Y16TiMo15O48 [P-1] | r²SCAN | density: 6.31 g cm⁻³ | formation energy with respect to competing phases: 152 meV per atom | crystal binding energy relative to isolated atoms: 6.49 eV per atom
D019 Ti$_{3}$In [No. 194] | r²SCAN | density: 5.97 g cm⁻³ | formation energy with respect to competing phases: 20 meV per atom | crystal binding energy relative to isolated atoms: 4.29 eV per atom
La$_{2}$NBr [No. 194] | r²SCAN | density: 6.60 g cm⁻³ | formation energy with respect to competing phases: -20 meV per atom | crystal binding energy relative to isolated atoms: 5.18 eV per atom | N(E$_{F}$): 0.22 per eV per atom
K2NiAs2 [Cmcm] | r²SCAN | density: 3.62 g cm⁻³ | formation energy with respect to competing phases: -26 meV per atom | crystal binding energy relative to isolated atoms: 2.95 eV per atom